According to r2SCAN, tetragonal GdLiCl4 (I41/a, no. 88) has a mean Bader basin volume V_Bader of Li of 3.7 Å³, a mean Bader basin volume V_Bader of Gd of 16.0 Å³ and a mean Bader basin volume V_Bader of Cl of 29.5 Å³.
According to r2SCAN, tetragonal Al16Ni3La4 (P4/mmm, no. 123) has a R(450 nm) of 61 %, a R(550 nm) of 58 %, a R(633 nm) of 57 % and a R(650 nm) of 57 %.
At the r2SCAN level, orthorhombic RuMn3Zr2 (Cmcm, no. 63) shows a mean atomic volume of 16.3 Å3/atom.
At the r²SCAN+rVV10 level, RhTiTe4 (C2/m) shows a Rh 4d partial density of states at the Fermi level per eV per Rh atom of 0.36, a Ti 3d partial density of states at the Fermi level per eV per Ti atom of 0.53, a Te 5s partial density of states at the Fermi level per eV per Te atom of 0.006 and a Te 5p partial density of states at the Fermi level per eV per Te atom of 0.33.
According to r2SCAN, orthorhombic CuIr5Mg6 (Cmmm, no. 65) has an interband part of Im ε(ω) at a photon energy of 3 eV of 7.9 and an interband part of Im ε(ω) at a photon energy of 5 eV of 5.9.
At the r2SCAN level, tetragonal SnMgLa2N (P4/mmm, no. 123) shows an electronic density of states at the Fermi level N(EF) of 0.48 per eV per atom.
At the r2SCAN level, MgPd5S (P4/mmm) shows a ΔEf of -0.45 eV/atom.
According to r2SCAN, cubic AuSc3N (Pm-3m, no. 221) has a ΔEf of -1.29 eV/atom.
At the r²SCAN shifted to the HSE06 gap level, orthorhombic VCs2O4H (Cmc21, no. 36) shows an absorption threshold for vertical transitions at α = 1 μm⁻¹ of 5.28 eV, a calculated E_onset − Eg of 0.04 eV, an absorption threshold for vertical transitions at α = 10 μm⁻¹ of 5.38 eV, an α_direct at λ = 589 nm of 0.00 per μm and an ideal PCE at 0.5 μm absorber thickness (direct transitions only) of 0.0 %.
According to r2SCAN, rhombohedral DyCeN2 (R-3m, no. 166) has a dNN(Dy–N) of 2.47 Å and a dNN(Ce–N) of 2.51 Å.
At the r2SCAN level, tetragonal AgPd5Mg2 (I4/mmm, no. 139) shows an interband part of Im ε(ω) at a photon energy of 3 eV of 9.8 and an interband part of Im ε(ω) at a photon energy of 5 eV of 4.3.
At the r2SCAN level, orthorhombic Mg6Y5La (Cmmm, no. 65) shows a ρ × λ (worst axis) of 24.1 ×10⁻¹⁶ Ω m² and a spin polarization P of the electric current of 1 %.
At the r2SCAN level, La5RuPt2 (C2/m) shows a mean Bader basin volume V_Bader of La of 31.7 Å³, a mean Bader basin volume V_Bader of Ru of 31.8 Å³ and a mean Bader basin volume V_Bader of Pt of 34.9 Å³.
According to r²SCAN+U, monoclinic RuCoF5 (C2/c, no. 15) has a me* (⊥ bc) of 11 m₀.
At the r²SCAN+U level, CeNdO2Cl2 (P4mm) shows a mean atomic volume of 18.9 Å3/atom.
According to r2SCAN, SrCa3Au2 (Pmc21) has an interband part of Im ε(ω) at a photon energy of 3 eV of 2.4 and an interband part of Im ε(ω) at a photon energy of 5 eV of 5.0.